Calculated properties

Sn3Ge2Si7 in Cm; PET-OMat-S (machine-learned potential); bulk modulus 63 GPa
KBaSb (potassium barium antimonide) in F-43m; PET-MAD-S 1.6+D3(BJ) (machine-learned potential); shear modulus (Hill average) 11.10 GPa; Young's modulus (Hill average) 28.27 GPa; elastic constant C11 39.56 GPa; elastic constant C12 11.44 GPa; elastic constant C44 9.47 GPa; Poisson's ratio (Hill average) 0.274
CsYMnCl6 (cesium yttrium manganese chloride) in P312; BEEF-vdW; largest spin moment on one atom 4.495 μB
intermetallic Ti3Pt in Pm-3n, under +2.25% shear between [110] and [001]; MEAM (force field); energy relative to the unstrained cell 0.888 meV/atom; shear stress 0.769 GPa
Ca4AgSnN2 (calcium silver tin nitride) in Amm2; HSE; density of states within about 0.2 eV of the Fermi level 0.173 states/eV per atom
Sr2Pt4Si3 (strontium platinum silicide) in I-4m2, -1% (100) biaxial strain; GGA-PBEsol; density of states within about 0.2 eV of the Fermi level 0.581 states/eV per atom; energy relative to the unstrained cell 2.039 meV/atom; mean in-plane stress, positive in tension -1.678 GPa
Sr2Ni2SnSi3 (strontium nickel tin silicide) in Cm, uniaxial strain ∥ [100]: +0.75%; HISS; theoretical band gap 0.0 eV
NaBi2S3F in P21/m; HSE; theoretical band gap 2.5 eV
Zn2SiO4 phase II; GGA-PBEsol; static dielectric constant 9; vs measured: Zn2SiO4 (willemite): static permittivity 6.6 (ceramic, millimeter-wave frequency)
KBaAgHfS4 in P-42c; MS1; theoretical smallest direct gap 1.898 eV
CaVNO2 in I4/mcm; HSE (remark: doubtful: it includes the strain energy of another functional's geometry); formation energy -2.1 eV/atom
Zn2Al2N2SO in Pm, on the lattice of Zn2Ga2N2SO; PBE0-1/3; theoretical smallest direct gap 3.370 eV
Pb4SSe3 in P4/mmm; GGA-PBEsol; volume 28 Å³/atom
BaGa2PbO6 (barium gallium lead oxide) in R-3; B1WC; theoretical band gap 3.8 eV
Fe3Al in Fm-3m; LDA; net magnetic moment 1.3 μB/atom; vs measured: saturation moment per atom 1.3 μB
Ba3SrFe2Se9 (barium strontium iron selenide) in P3m1; GGA-PBEsol (remark: not the ground state); formation energy -1.0 eV/atom
Pt6HfGe4 (platinum hafnium germanide) in P-6m2; vdW-DF2; density of states within about 0.4 eV of the Fermi level 0.484 states/eV per atom
intermetallic NbCo4Ti5 in P4/mmm, pressure: 3 GPa; GGA-PBEsol; density of states within about 0.2 eV of the Fermi level 1.086 states/eV per atom; spin polarisation near the Fermi level 3.27 %; largest spin moment on one atom 0.174 μB
In3GaTeSe3 in R3m, -2.4% uniaxial strain along [11-20], other dimensions held; HSE06+D3; theoretical smallest direct gap 0.853 eV; energy relative to the unstrained cell 3.985 meV/atom; uniaxial stress, positive in tension -2.438 GPa
VTe (vanadium telluride) in Cmcm, uniaxial strain ∥ [100]: +2.4%; LDA; net magnetic moment 0.0 μB/atom
Rb2WBr6 (rubidium tungsten bromide) in Fm-3m, in the unit cell of Rb2UBr6; GGA-PBEsol; mean distance to the nearest neighbour 2.816 Å; mean distance from the W site to its 6 nearest neighbours 2.523 Å
Cu4ZnCdSn2S8 in C2, +2% (001) biaxial strain; HSE; lattice constant a 7.927 Å; lattice constant b 11.26 Å; lattice constant c 7.665 Å; density 4.494 g/cm³; mean distance to the nearest neighbour 2.375 Å; shortest distance from Sn to its first shell of neighbours 2.421 Å
intermetallic CaTiIrAl in P4_222; PET-OMAD-S (machine-learned potential); volume 17 Å³/atom
Pb4ZnS3Se2 in I4mm; PET-OMat-S (machine-learned potential); lowest optical phonon at the zone centre (negative if imaginary) -110.5 cm⁻¹